We ran DFT (LDA) on ordered In0.4Ga0.6N (C2) (-2% axial strain in the [010] direction) and found that its electron effective mass is 0.08 m_0.